Crystal, Symmetry, System, Theory, Remark, Result
"monoclinic HfO2(001) after fluorination, with 7.6 F atoms/nm² in bridge sites", -, "Cl atom (bonded to Zr; one of 2 alike) of intact adsorbed ZrCl4, 0.95 nm⁻² coverage", PBEsol ΔSCF on r2SCAN+rVV10 geometries, "its lab check passed, but had no case like this; one of several forms of this termination; the surface is metastable, as it has a lower form", "core-level Cl 2p3/2 binding energy (from the vacuum level of the adsorbate-free surface, calibrated to one measured line) 204.25 eV"
reaction Hf(N(CH3)2)2(NH3)(Cp)* → Hf(HN(CH3)2)(N(CH3)2)(NH2)(Cp)* on Hf/N-terminated HfN(100), -, -, optB88-vdW//rev-vdW-DF2, the same calculation in rev-vdW-DF2 missed its lab check; a much lower path may exist; further bonds break past the saddle, activation barrier from the adsorbed reactant 1.33 eV
clean Cu(111), -, "C atom (in C5H5Co; bonded to H, 2 C and Co; one of 5 alike) of the adsorbed product of the step Co(C5H5)(CO)* → Co(C5H5)* + CO* (earlier: CoCp(CO)2 dissociates at its bond to CO), 1.14 nm⁻² coverage", r2SCAN on r2SCAN+rVV10 geometries, may be in another magnetic state; the product may have lower forms, "Bader charge of C (ground state) -0.12 e; Bader charge of C (with the core hole, counting its charge) -1.24 e; adsorbate's gain of Bader electrons with the core hole (which overstates the charge transfer) 0.91"
the reaction Al(CH3)2Cl* → Al(CH3)2* + Cl* on Rh(100), -, -, harmonic transition-state theory on optB88-vdW//rev-vdW-DF2, the same calculation in rev-vdW-DF2 missed its lab check on barriers; it probably has a faster way to split, "log10 of the forward rate constant in s⁻¹ (200 °C) 10.7; log10 of the forward rate constant in s⁻¹ (300 °C) 11.1; log10 of the forward rate constant in s⁻¹ (400 °C) 11.4; log10 of the backward rate constant in s⁻¹ (300 °C, per site at unit coverages) 9.0; log10 of the reaction probability per collision from the gas (300 °C) 0.0"
alpha-quartz silica, "P3221, trigonal", "C–vacancy defect pair (C_O–V_O), spin magnetic moments of 1 and 2 μB in charge states +1 and 0, respectively", HSE06 + one-dimensional multiphonon theory, "the spin is unsure; a lower electronic state was found; the carrier changes its orbital on the way; from an extrapolated curve; such values missed their lab check badly, and real capture can be far faster", direct multiphonon capture cross-section at 300 K (hole capture at charge 0) 6.1e-20 cm²; direct multiphonon capture cross-section at 150 K (hole capture at charge 0) 3.2e-20 cm²; direct multiphonon capture cross-section at 450 K (hole capture at charge 0) 1.6e-19 cm²; direct multiphonon capture coefficient at 300 K (hole capture at charge 0) 3.5e-13 cm³/s; activation energy of the capture cross-section near 300 K (hole capture at charge 0) 0.05 eV
rutile magnesium fluoride, -, Bi-for-Mg substitution (Bi_Mg), DD-RSH-CAM, -, lowest stable charge -5 e
bare anatase TiO2(101), -, "band of the symmetric Mo-O stretch of O bonded to Mo and Ti (one mode per cell) at the reacting site after the step MoO2Cl* → MoO2* + Cl* (earlier: MoO2Cl2 dissociates at its bond to Cl), lateral cell size 1.2 nm²", r2SCAN+rVV10, not checked against measurements; the product may have lower forms, "infrared intensity (per cell, field normal to the surface) 91 km/mol"
(100)-oriented orthorhombic Hf0.5Zr0.5O2 on amorphous SiO2, -, O atom (bonded to 1 Si at 1.62 Å and 1 Hf at 2.11 Å with an angle of 100°; 4.8 Å from the defect's centre; 0.8 Å into the amorphous SiO2 from the interface) at an O vacancy with 2 La in place of Hf and Zr beside it (charge -2; 0.8 Å into the orthorhombic Hf0.5Zr0.5O2 from the interface) in a stack, r2SCAN ΔSCF on HSE06 geometries, atoms' shifts narrowly missed their lab check; one small model of the interface; the alloy is an ordered stand-in, core-level O 1s binding-energy shift (relative to the same atom without the defect) -0.01 eV
non-crystalline In–Ga–Zn oxide with [In]:[Ga]:[Zn] = 1:3:2, -, "Ga atom (bonded to 4 O; 3.47 Å from the defect) at interstitial H (charge +1; as a hydroxyl; nearest metals Zn at 2.5 Å, Zn at 2.5 Å, In at 2.6 Å, In at 2.7 Å and In at 2.8 Å)", DFT-r2SCAN, such values missed their lab check; a learned potential made the glass, quadrupole coupling C_Q of ⁷¹Ga 11.1 MHz; field-gradient asymmetry η 0.42
non-crystalline In–Ga–Zn oxide with [In]:[Ga]:[Zn] = 1:3:6, -, "Ga atom (bonded to 5 O; to 4 O without the defect; 3.30 Å from the defect) at interstitial H (charge +1; as a hydroxyl; nearest metals Zn at 2.3 Å, Zn at 2.4 Å, Zn at 2.5 Å, Zn at 2.6 Å and In at 2.8 Å)", DFT-r2SCAN, "not checked against measurements; a learned potential made the glass; includes a lasting rearrangement of the glass; without the cell's charged background, about 0.2 eV higher per unit of positive charge; with the core hole its sign may differ", initial-state Ga 1s binding-energy shift (relative to its element's mean in the defect-free film) -0.39 eV; initial-state Ga 1s binding-energy shift (relative to the same atom without the defect) -0.47 eV
gas-phase abstraction Al(CH3CH(CH3)O)(CH3)2 + Br → Al(CH3CH(CH3)O)(CH2)(CH3) + HBr, -, -, PBE0-D3(BJ)//ωB97X-D3(BJ), the same calculation in ωB97M-V missed its lab check on activation energies; the saddle lies below the separated products, "activation enthalpy at 298 K (from separated reactants, doublet path) 21.9 kJ/mol"
clean p(2×2)-reconstructed Si(100) surface with asymmetric (buckled) dimers after uptake of 6.8 I atoms/nm², -, lateral cell area of 1.18 nm², r2SCAN+rVV10, this method missed its lab check on level shifts, highest occupied level of the slab's upper half (relative to vacuum) -5.51 eV; lowest unoccupied level of the slab's upper half (relative to vacuum) -4.34 eV
GaN(10-10) with 1 ML of NH2 on Ga and 1 ML of H on N (1 ML = one per top-layer atom of that element), -, "C atom (in CO; bonded to O, and to N and Ga of the surface) of reacted CO (turned into CH2NO (with NH2 from the slab, on Ga)), 1.01 nm⁻² coverage", PBEsol ΔSCF on r2SCAN+rVV10 geometries, "its lab check passed, but had no case like this; other products may be lower; less sure, as electrons probably drifted into a level that the hole pulls down", "core-level C 1s binding energy (from the vacuum level of the adsorbate-free surface, calibrated to one measured line) 290.98 eV"
SiO2 on Si0.75Ge0.25(001) strained to Si, -, Si atom (bonded to 3 Si at 2.35 to 2.54 Å; 2.1 Å from the defect's centre; 6.2 Å into the Si0.75Ge0.25 from the interface) at a Ge vacancy (charge 0; 7.7 Å into the Si0.75Ge0.25 from the interface) in a stack, PBEsol ΔSCF on HSE06 geometries, atoms' shifts narrowly missed their lab check; one small model of the interface; the alloy is an ordered stand-in; the frozen core made Si's shifts 12% too large in test molecules, core-level Si 2p binding-energy shift (relative to the same atom without the defect) -0.11 eV; initial-state part of the Si 2p shift (relative to the same atom without the defect) 0.46 eV; final-state (screening) part of the Si 2p shift (relative to the same atom without the defect) -0.57 eV
the reaction N2H4* → 2 NH2* on Mo(110) precovered with 2.3 acac per nm², -, "1.75 nm² cell, acac: acetylacetonate", r2SCAN+rVV10//rev-vdW-DF2, the same calculation in rev-vdW-DF2 missed its lab check on clean surfaces' barriers; the layer rearranges into a lower form than its reference; the layer has a lower arrangement that the search missed, reverse activation barrier from the separately adsorbed products 3.03 eV
the gas-phase ligand exchange Ni(CH2CHCH2)Cp + BCl3 → NiCpCl + BCl2CH2CHCH2, -, -, r2SCAN-D4//ωB97X-D3(BJ), not checked against measurements, "activation enthalpy at 298 K (from separated reactants, triplet path) 89.3 kJ/mol"